Simulation summary

Within optB88-vdW, Pb3SnSeTe3 in P4/mmm is found to have a volume of 34.7 Å³ per atom.
MnGa2S3O in P1 was studied in r²SCAN, where its energy of formation equals -1.17 eV per atom.
Within r²SCAN+rVV10, Ti8Fe2ZnCd in I4/mmm is found to have a volume of 15.5 Å³ per atom.
LuAgO in P4/nmm was studied in MACE-MPA-0 (machine-learned potential), where its highest zone-centre vibration of the computed cell equals 560.9 cm⁻¹.
BeMn2O3 in Imm2 was studied in r²SCAN (remark: not the ground state), where its lowest optical phonon at the zone centre (negative if imaginary) equals 111.2 cm⁻¹.
Pt3Si2 in P-3m1 was studied in PBEsol (remark: without LO-TO splitting), where its top optical phonon equals 339 cm⁻¹.
AgAlSn in F-43m was studied in r²SCAN (remark: without LO-TO splitting), where its top optical phonon equals 169 cm⁻¹.
Within MS0, TaNb5C3 in R3 is found to have a density of states within about 0.2 eV of the Fermi level of 0.285 states/eV per atom.
RbCeS2 in R-3m was studied in PBEsol+SOC, where its largest spin moment on one atom equals 0.867 μB and its largest orbital moment on one atom, in size equals 0.696 μB.
WZ indium phosphide (+1.5% uniaxial strain along [1-100]) was studied in PET-MAD-S 1.6 (machine-learned potential), where its energy relative to the unstrained cell equals 1.478 meV/atom and its uniaxial stress, positive in tension equals 1.248 GPa.
copper cadmium germanium selenide in I-42m (on the lattice of Cu2CdSnSe4) was studied in r²SCAN, where its mean distance to the nearest neighbour equals 2.486 Å and its mean distance from the Ge site to its 4 nearest neighbours equals 2.449 Å.
Within r²SCAN, Mg2TiGa in P4/mmm is found to have a resistivity at 300 K of 19.2 μΩ cm.
CdZnTe2 in Pmm2 (-2% biaxial strain in the (001) plane) was studied in r²SCAN, where its volume equals 31.3 Å³ per atom.
Sn2GeSiO8 in C2/m was studied in PBEsol, where its transverse speed of sound in a polycrystal equals 4.318 km/s and its elastic Debye temperature equals 657.5 K.
Na2La2SSe3 in P3m1 was studied in r²SCAN, where its energy of formation equals -2.02 eV per atom.
Within PBEsol, B6PAs3Sb2 in P3m1 (remark: doubtful) is found to have a mean electronic relative permittivity of 10.24, a mean lattice thermal conductivity at 300 K of 226.7 W/(m K), a lattice thermal conductivity across the c axis at 300 K of 303.1 W/(m K), a lattice thermal conductivity along the c axis at 300 K of 73.82 W/(m K), a mean lattice thermal conductivity at 300 K with a single isotope of each element of 265.4 W/(m K) and a long-wavelength refractive index (mean over directions) of 3.200.
CsRb5Au2Br4 in C2/m (-1.5% biaxial strain in the (001) plane) was studied in DSH+SOC, where its calculated smallest direct gap equals 4.769 eV.
SrPt5 in P6/mmm (+2.4% biaxial strain in the (10-10) plane) was studied in HSEsol (remark: without LO-TO splitting), where its top optical phonon equals 220 cm⁻¹.
Within PET-OMat-S (machine-learned potential), YRu2GeP in I4mm is found to have a volume of 16.8 Å³ per atom.
Within r²SCAN, Ir3CuAl4 in P4/mmm is found to have a volume of 13.3 Å³ per atom.
Within r²SCAN-L, ZnCdHg2SeTe3 in Pmm2 is found to have an energy of formation of -0.34 eV per atom.
MnAu7 in I4/mmm was studied in PBEsol, where its energy of formation equals 0.01 eV per atom.
Within rigid-ion Morse (force field), Mg4SiGeO8 in F-43m is found to have a shear modulus (Hill average) of 89.30 GPa, a Young's modulus (Hill average) of 228.8 GPa, a highest zone-centre vibration of the computed cell of 895.5 cm⁻¹, an energy of mixing from Mg2SiO4 and Mg2GeO4 in the Fd-3m structure of 4.809 meV/atom, a Poisson's ratio (Hill average) of 0.281 and a longitudinal speed of sound in a polycrystal of 8.729 km/s.
wolframite indium tantalate (+2.25% shear strain between [100] and [010]) was studied in AM05, where its energy relative to the unstrained cell equals 1.280 meV/atom and its shear stress equals 1.503 GPa.